First-principles data

Q: What does r2SCAN+rVV10 give for clean In0.5Ga0.5As(110) with adsorbed NH2 (0.69 intact molecules per nm²) (remark: the alloy is an ordered stand-in)?
A: The shortest adsorbate–surface N–Ga distance is 1.84 Å and the largest change in N–H bond distance upon adsorption is -0.014 Å.

Q: What does transition-state theory with Eckart tunneling on PBE0-D3(BJ)//ωB97X-D3(BJ) give for the metathesis reaction SiH2I2 + BH3 → SiH3I + BH2I in the gas phase (remark: not checked against measurements)?
A: The log₁₀ of the second-order rate constant (cm³ molecule⁻¹ s⁻¹) in the infinite-pressure limit at 100 °C is -16.5, the log₁₀ of the second-order rate constant (cm³ molecule⁻¹ s⁻¹) in the infinite-pressure limit at 200 °C is -15.8, the log₁₀ of the second-order rate constant (cm³ molecule⁻¹ s⁻¹) in the infinite-pressure limit at 300 °C is -15.4 and the log₁₀ of the second-order rate constant (cm³ molecule⁻¹ s⁻¹) in the infinite-pressure limit at 400 °C is -15.0.

Q: What does BEEF-vdW + harmonic transition-state theory on rescaled rev-vdW-DF2 geometries and vibrations give for inward diffusion of N at the Ru(0001) surface (1.7 N atoms/nm², from its most stable site on the surface to that up to 2.15 Å deep)?
A: The log10 k (k in s⁻¹) at 200 °C is -15.9, the log10 k (k in s⁻¹) at 300 °C is -10.8 and the log10 k (k in s⁻¹) at 400 °C is -7.3.

Q: What does scalar-relativistic r2SCAN give for an isolated pair of neutral Rb and Cd atoms (lowest electronic state found, positive if the Cd end is positive)?
A: The dipole moment at a separation of 0.7 Å is -4.92 D, the dipole moment at a separation of 0.8 Å is -4.47 D, the dipole moment at a separation of 0.9 Å is -4.41 D, the dipole moment at a separation of 1 Å is -4.77 D, the dipole moment at a separation of 1.1 Å is -5.24 D and the dipole moment at a separation of 1.2 Å is -5.75 D.

Q: What does harmonic transition-state theory on optB88-vdW//rev-vdW-DF2 give for SiCl2* → SiCl* + Cl* on the Si-terminated CoSi2(111) surface (remark: the same calculation in rev-vdW-DF2 missed its lab check on barriers)?
A: The log10 of the forward rate coefficient in s⁻¹ at 200 °C is 5.2, the log10 of the forward rate coefficient in s⁻¹ at 300 °C is 6.5, the log10 of the forward rate coefficient in s⁻¹ at 400 °C is 7.5, the log10 kb (s⁻¹ per site, unit coverages) at 300 °C is 8.5 and the log10 of the reactive sticking probability at 300 °C is 0.0.

Q: What does scalar-relativistic r2SCAN give for the sodium–tungsten neutral-atom pair in isolation (lowest electronic state found, unrestricted calculation)?
A: The ⟨S^2⟩ at 2 Å separation is 8.90, the ⟨S^2⟩ at 2.2 Å separation is 8.91, the ⟨S^2⟩ at 2.4 Å separation is 8.92 and the ⟨S^2⟩ at 2.6 Å separation is 8.95.

Q: What does RPBE//rev-vdW-DF2 give for H atom transfer from adsorbed SiH3CH3 to the Si-terminated (112) surface of tetragonal WSi2, leaving SiH2CH3*?
A: The ETS − E(gas-phase reactant) is 0.62 eV.

Task: estimate the GGA-PBEsol result for polar orthorhombic ZrO2 (space group 29) with cation-site Gd at 6.25% and compensating O vacancies on 1.56% of the O sublattice (zero external stress, random alloy modelled by one Zr30Gd2O63 SQS) (remark: not checked against measurements).
Answer: B_VRH 207 GPa and G_VRH 93 GPa

Task: estimate the ωB97M-V//ωB97X-D3(BJ) result for gaseous IrBr (name: iridium monobromide).
Answer: Ir 5d weight in the hole orbital created by vertical ionization 60 %, Ir 6s weight in the hole orbital created by vertical ionization 34 %, Br 4p weight in the hole orbital created by vertical ionization 6 % and rms radius of the orbital vacated by ionization without geometry relaxation 1.4 Å

Q: What does r²SCAN give for an O vacancy with 2 added H near the a-SiO2/a-InGaZnO4 interface (model 2) (0.5 Å deep in a-InGaZnO4, measured from interface 2) (remark: one site in one model; the defect moves or rebonds away from this site; a lower structure may be missing; the passivant doesn't stay bonded at the defect; a nearby site is lower; a lower state of another sort isn't counted; includes a wider rearrangement of the stack; an unsure charge correction; not checked against measurements)?
A: The energy of reaction for passivation, atoms referenced to H2 molecules, Fermi energy at midgap of a-InGaZnO4 (negative = exothermic) is -1.63 eV.

Q: What does HSE give for substitutional Si on the Al site in Al1 N1 (charge 0, spin 1/2, about Cs symmetry, nucleus: Al with 4 N at 1.88 to 1.95 Å, 2.85 Å from the atom with the most spin, mean of 2 alike) (remark: this charge is never the stable one; the isotropic part lacks core polarization)?
A: The isotropic hyperfine parameter a for ²⁷Al is 9.30 MHz and the axial hyperfine coupling constant b of ²⁷Al with A∥ = a + 2b is 8.13 MHz.

Task: estimate the transition-state theory on rev-vdW-DF2//r2SCAN+rVV10 result for the reaction [C2H5O]* + MoCl5 → Cl* + [C2H5O]MoCl4 at a full inhibitor layer of ethanol (bound by EtOH → C2H5O* + ½ H2; 6.7 per nm²) on bare W(110) surface (1.48 nm² supercell, gas pressure 10 Pa) (remark: not checked against measurements; a lower path may exist; each molecule is taken to wait as the bound ion; from a constrained structure, not a true saddle; other bonds change too; with estimated vibrations).
Answer: log10(k_rev/s⁻¹) at 400 °C 0.1

Task: estimate the transition-state theory on rev-vdW-DF2//r2SCAN+rVV10 result for the reaction O-H* + HfCpCl3 → O-HfCl3* + CpH (HfCpCl3 = trichloro(cyclopentadienyl)hafnium) at a full inhibitor layer of acetic acid (bound by AcOH + OH* → C2H3O2* + H2O; 3.4 per nm²), less one molecule per cell, on amorphous SiO2 surface with an OH density of 4.1 nm⁻² (1.45 nm² supercell, gas pressure 10 Pa) (remark: not checked against measurements; one patch of a glass that a learned potential made; the slab has a lower form; with estimated vibrations).
Answer: log10(k/s⁻¹) from the adsorbed state at 250 °C -1.7

Q: What does RPBE//rev-vdW-DF2 give for transfer of the cyclic CCHCHCHCH ligand from adsorbed Rh(cyclo[CCHCHCHCH])(CH2CHCHCH2) to the Rh(111) surface, giving Rh(CH2CHCHCH2)* and cyclo[CCHCHCHCH]* (remark: this method puts whole depositions too far uphill)?
A: The reaction energy for separately adsorbed reactants and products is 0.83 eV.

Q: What does ωB97M-V//ωB97X-D3(BJ) give for the gas-phase dissociative electron attachment e⁻ + ZrCp(OH)2 → Zr(OH)2 + Cp⁻ (remark: not checked against measurements; a ground state's spin is unsure)?
A: The thermodynamic threshold energy at 0 K is 2.88 eV.

Task: estimate the r2SCAN ΔSCF on r2SCAN+rVV10 geometries result for an O atom (bonded to 2 Si of the surface) of reacted MoO2Cl2 (split into Cl2HMoO (with H from the slab, on Ge) and O (on Si)) on hydrogen-passivated Si0.5Ge0.5(100)-2×1 surface (one H on each dimer atom) (0.82 nm⁻² coverage) (remark: not checked against measurements; one random arrangement of the alloy; other products may be lower).
Answer: O 1s core-electron binding energy shift (ΔCEBE) relative to O bound to Mo in an isolated MoO2Cl2 molecule -2.63 eV, ΔBE_initial(O 1s) vs. O bonded to Mo in MoO2Cl2(g) -1.41 eV and O 1s core-level shift minus its initial-state part, relative to O bonded to Mo in gas-phase MoO2Cl2 -1.22 eV

Task: estimate the HSE06 on r2SCAN+rVV10 geometries result for an M-phase (P21/c) ZrO2 (-111) film with 2 layers of metal ions and vacuum on both sides (adsorbate density 4 H2O/44 Å² on each face) (remark: this method missed its lab check; some molecules are loosely bound and turn easily; sensitive to the arrangement of H; the k-mesh can miss a band edge).
Answer: bulk-referenced ionization potential (average of the two surfaces) 6.23 eV

Q: What does r²SCAN give for an O atom (bonded to 2 In and 1 Ga; 3.18 Å from the defect) at an O vacancy (charge 0; the missing O was bonded to 3 In and 1 Ga; nearest metals Ga at 1.5 Å, In at 1.8 Å, In at 2.4 Å, In at 3.3 Å and Ga at 3.3 Å) in indium gallium oxide (amorphous, 3 In per 1 Ga) (remark: not checked against measurements; a learned potential made the glass; with the core hole its sign may differ)?
A: The ΔEB(O 1s, initial state) with respect to the pristine-film O average is 0.23 eV and the O 1s binding energy shift without final-state effects, relative to the same atom in the absence of the defect is -0.09 eV.

Task: estimate the HSE06-D3(BJ)//r2SCAN+rVV10 result for the etch step F2(g) → F (on a further Si and a further Si) + F (on the site's neighbour Si), with the surface's Si-Si parted (the first reaction of F2 near the Si-Si back bond of (*Si)2(*SiH)SiH; biaxially strained by +2%) on dimerized Si(100)-(2×1) with one terminal Si-H bond per dimer atom (lateral cell size: 1.23 nm²) (remark: not checked against measurements).
Answer: ΔE_rxn from isolated reactants to product -5.48 eV

Task: estimate the PBE0-D3(BJ)//ωB97X-D3(BJ) result for the gas-phase ion-pair dissociation e⁻ + BCl2I → BCl2⁺ + I⁻ + e⁻ (remark: not checked against measurements).
Answer: thermodynamic threshold energy at 0 K 7.88 eV

Q: What does DD-PBE0 give for N on O's site in amorphous In-Ga-Zn oxide (In:Ga:Zn = 2:1:3) (at an O site originally bonded to In at 2.10 Å, In at 2.10 Å, Zn at 2.17 Å, In at 2.26 Å) (remark: a learned potential made the glass; not checked against measurements, and a related check on crystals missed; a single hole may be bound too weakly; one site in one model)?
A: The effective correlation energy U_eff is 0.05 eV.

Q: What does LAK on r2SCAN geometries give for an O atom (bonded to 2 In and 2 Zn; 3.34 Å from the defect) at an O vacancy (charge 0; the missing O was bonded to 2 In and 2 Zn; nearest metals Zn at 1.6 Å, In at 2.0 Å, Zn at 2.1 Å, In at 2.3 Å and Zn at 3.4 Å) in indium zinc oxide (amorphous, 1 In per 1 Zn) (remark: such values missed their lab check; a learned potential made the glass; it may ionize in a larger cell)?
A: The nuclear quadrupole coupling constant C_Q of ¹⁷O is 1.83 MHz.

Task: estimate the HSE06 (relaxed in HSE06) result for F occupying the oxygen site in amorphous 4:1:1 In-Ga-Zn oxide (O position with first-shell In at 2.07, 2.10, 2.23 Å in the undefected host, EF at the CB minimum, (1/2)F2 and (1/2)O2 as energy references) (remark: a learned potential made the glass; not checked against measurements; one site in one model).
Answer: E_form, charge state +1 -1.70 eV

Task: estimate the r2SCAN ΔSCF on r2SCAN+rVV10 geometries result for Ge(100)-(2×1), with one OH and one H on each dimer, and every OH on the same side of the row (remark: a 3p hole stands in for the 3d one).
Answer: interior Ge 3d5/2 XPS peak position (ca. 6 Å deep) on a vacuum-referenced binding-energy scale calibrated with one measured line 33.84 eV

Task: estimate the ωB97M-V//ωB97X-D3(BJ) result for the gas-phase dissociative ionization e⁻ + MoO(NH2) → MoO + NH2⁺ + 2 e⁻ (remark: not checked against measurements).
Answer: thermodynamic threshold energy at 0 K 15.12 eV

Task: estimate the optB88-vdW//r2SCAN+rVV10 result for the reaction Hf(OiPr)4 → Hf(OiPr)3* + OiPr* (Hf(OiPr)4 = tetraisopropoxohafnium) at a full inhibitor layer of acetylacetone (enol) (bound by Hacac → C5H7O2* + ½ H2; 2.7 per nm²) on bare Cu(111) (1.48 nm² cell) (remark: not checked against measurements; a product has no bond to the surface, and might desorb; includes a rearrangement of the surface; the inhibitors move aside, over an unknown barrier).
Answer: reaction energy from the separated reactants to the adsorbed products -1.89 eV

Q: What does r2SCAN+rVV10 give for a stack of 5 WSe2 monolayers arranged as AbA BcB AbA CaC AbA (stacking written from the bottom layer up, anion sites capitalized)?
A: The a (fixed at the monolayer value) is 3.303 Å, the electrostatic potential offset between vacuum plateaus (top minus bottom) is 1.5 mV and the out-of-plane polarization P_2D (positive upward) is 0.013 pC/m.

Task: estimate the r²SCAN result for an O atom (bonded to 2 In and 2 Zn; 3.90 Å from the defect) at an O vacancy holding two H (charge +2; as one H on metal and a hydroxyl; the missing O was bonded to 2 In and 2 Zn; nearest metals Zn at 1.9 Å, In at 2.2 Å, In at 2.2 Å, Zn at 2.6 Å and Zn at 3.5 Å) in amorphous indium gallium zinc oxide with an atomic ratio of In:Ga:Zn = 2:1:1 (remark: such values missed their lab check; a learned potential made the glass).
Answer: nuclear quadrupole coupling constant C_Q of ¹⁷O 1.69 MHz and quadrupolar asymmetry parameter ηQ 0.55

Task: estimate the transition-state theory on r2SCAN+rVV10 result for the reaction MoOCl4 → MoOCl3* + Cl* on bare Co(0001) (0.84 nm² cell, gas at 10 Pa) (remark: this method missed its lab check on sticking probabilities; a lower path may exist; its electronic state is in doubt; the adsorbed molecule has a nearly broken bond; with estimated vibrations).
Answer: Arrhenius activation energy of the surface reaction starting from the adsorbed state at 250 °C 0.40 eV, log₁₀ of the Arrhenius prefactor for the surface reaction starting from the adsorbed state, in s⁻¹, at 250 °C 12.5, log10(k/s⁻¹) from the adsorbed state at 250 °C 8.7 and log10(r_fwd / s⁻¹) per site at 250 °C, reverse reaction neglected 4.2

Task: estimate the optB88-vdW//rev-vdW-DF2 result for PF_ads → F_ads + P_ads on Mo3Si(110), Si-terminated (remark: the same calculation in rev-vdW-DF2 missed its lab check).
Answer: activation energy from the adsorbed reactant 0.01 eV

Task: estimate the CCSD(T)//ωB97X-D3(BJ) result for the gas-phase dissociative ionization e⁻ + SnMe(SiH3) → Sn(SiH3) + CH3⁺ + 2 e⁻ (remark: not checked against measurements).
Answer: thermodynamic threshold energy at 0 K 12.09 eV

Task: estimate the HSE06 on r2SCAN geometries result for an O atom (bonded to 3 In and 1 Zn; 3.30 Å from the defect) at an O vacancy holding two H (charge +2; as one H on metal and a hydroxyl; the missing O was bonded to 4 In; nearest metals In at 2.1 Å, In at 2.2 Å, In at 2.3 Å, In at 2.3 Å and In at 3.4 Å) in amorphous In-Ga-Zn oxide (In:Ga:Zn = 10:1:1) (remark: such values missed their lab check; a learned potential made the glass).
Answer: nuclear quadrupole coupling constant C_Q of ¹⁷O 2.35 MHz